orthorhombic YAgSSe [Cmm2, no. 35] by evGW0@PBEsol → calculated minimum direct energy gap 1.824 eV
tetragonal ordered ZrSi0.5Ge0.5O4 [I-4m2, no. 119], (110) in-plane biaxial strain of +2%, no out-of-plane cell relaxation by r2SCAN meta-GGA → calculated minimum direct energy gap 5.180 eV
tetragonal yttrium aluminum vanadium oxide (YAlV2O8) [I-4, no. 82] by r²SCAN+D3(BJ)-ATM → calculated minimum direct energy gap 2.463 eV
orthorhombic SbNS2Cl6 [Immm, no. 71] by HSE06+D3 → calculated minimum direct energy gap 3.043 eV
CsK3Cl4 [Cmmm], +4.5% biaxial strain in the (010) plane by HSE06 hybrid DFT → calculated minimum direct energy gap 5.963 eV, elastic strain energy 13.92 meV per atom, average in-plane normal stress (+ tensile, − compressive) 1.237 GPa
monoclinic Ga2AlAsS3 [Cm, no. 8] by PBEsol+SOC → calculated minimum direct energy gap 0.895 eV
Al5P4As [I-4m2] by mTASK → calculated minimum direct energy gap 2.849 eV
triclinic Al2AsPSe6Te2 [P1, no. 1], constrained to the Ga2AsPSe6Te2 lattice by HSE06 hybrid DFT → calculated minimum direct energy gap 1.349 eV
tetragonal indium cadmium fluoride (In2CdF4) [I4/mmm, no. 139], +1.2% (001) biaxial strain by MS-PBEl → calculated minimum direct energy gap 1.439 eV
monoclinic AgCNS, P = 12 GPa by MN15 → calculated minimum direct energy gap 4.934 eV
rhombohedral ordered Mg0.2Cd0.4Zn0.4O [R3m, no. 160] by HSE06 hybrid DFT → calculated minimum direct energy gap 1.761 eV
monoclinic Pb3ZnSTe2Se [Pm, no. 6], +2.4% uniaxial deformation along [001] by GGA-PBEsol → calculated minimum direct energy gap 0.504 eV